DFT results

According to rev-vdW-DF2, RhCl(CO) adsorbed on Rh(211) with a precoverage of 5.6 CO nm⁻² (periodic surface cell of 1.07 square nanometres) (remark: an adsorbed state may be short-lived) has a nearest-neighbor distance from adsorbate Rh to surface Rh of 2.58 Å, a d_min(C–Rh), adsorbate C to surface Rh of 2.04 Å, a d_min(Cl–Rh), adsorbate Cl to surface Rh of 2.41 Å, a Rh–C bond distance in the adsorbate of 1.96 Å, a C–O bond distance in the adsorbate of 1.17 Å and a Rh–Cl bond distance in the adsorbate of 2.38 Å.